First-principles data

Calculations on Fe_i in β-trisilicon tetranitride in P63/m, hexagonal (charge -2, spin 1, about Cs symmetry, nucleus: N with 4 Si at 1.80 to 1.89 Å, 2.78 Å from the atom with the most spin) with hybrid DFT (HSE06) (remark: the sign means little, as η is near 1) yield an e²Qq/h (¹⁴N) of -1.33 MHz and an EFG asymmetry parameter η of 0.95.